HSE06 gives In on the vanadium site in LaVO₄ (lanthanum vanadate) [#14] (25% In substitution) (remark: doubtful: two programs disagree under PBEsol) a net spin moment of the cell of 2 μB and a largest spin moment on one atom of 0.919 μB.

HSE06+D3 predicts that BaSeS [#63] has a lattice constant a of 4.352 Å, a lattice constant b of 19.35 Å, a lattice constant c of 4.344 Å, a density of 4.510 g/cm³, a mean distance to the nearest neighbour of 2.571 Å and a mean spacing of the layers of 9.674 Å.

r2SCAN gives a neutral Se vacancy (site 3 of 3) in Ge6TeSe5 [Cm] (36-atom cell, from the pure elements) a formation energy of 2.4 eV.

HSEsol gives OsTlO3 [R-3] a calculated widest gap near the Fermi level of 0.289 eV.

LDA gives SnPtMg₄ [#166] a density of states within about 0.4 eV of the Fermi level of 0.410 states/eV per atom.

rSCAN predicts that Hg₂GePbP₄ [#82] has a volume of 25 Å³/atom.

HSE06 gives Te on the Al site in chalcopyrite copper aluminum disulfide [#122] (1 out of 8) (remark: doubtful: a missing or small moment may come from starting with too little spin, or none) a calculated widest gap near the Fermi level of 0.851 eV, a calculated gap between filled and empty levels of 0.000 eV, a net spin moment of the cell of 0.000 μB and a largest spin moment on one atom of 0.000 μB. As measured, undoped CuAlS2 (chalcopyrite, I-42d) has a band gap of 3.5 eV (direct).

mBEEF predicts that the (010) surface of CsPdBr3 [C2/m] (10.7 Å film) has an electron affinity of 4.7 eV.